Calculated properties

When bulk SnO (P4/nmm) is measured, the smallest direct gap is 2.27 eV. At the sX-LDA level, orthorhombic SnO (0 1 0) in P2_12_12_1 (5.4 Å thick film) shows a calculated smallest direct gap of 2.608 eV.